First-principles data

1. reaction [Sn(NH₃)(H₂O)₄]²⁺ + NH₃ ⇌ [Sn(NH₃)₂(H₂O)₂]²⁺ + 2 H₂O in aqueous solution: DLPNO-CCSD(T)/CBS//B3LYP-D4 plus ωB97M-V/SMD solvation with no outer waters (remark: the same calculation in ωB97M-V/SMD missed its lab check; the method's mean absolute error on like measurements is 9.5 log units) log K for binding at 25 °C 7.4